DFT results

formula & space group & system & functional & lowest optical-branch frequency at the BZ center (negative for an imaginary mode) [cm⁻¹] \\
\hline
Ag$_2$KO$_4$Rb & Amm2 & at 7.5 GPa & PBEsol & -50.63 \\